Computed values

Si dangling bond (backed by two N and one O) with added S near the interface of SiO2 on Si3N4, at a depth of 0.7 Å in amorphous Si3N4 from interface 2; DFT-r2SCAN (remark: one site in one model; shallow levels aren't counted; a lower structure may be missing); stable charge state at the VBM of amorphous Si3N4 0.00 e; stable defect charge for the Fermi level at the bottom of the conduction band of amorphous Si3N4 -1 e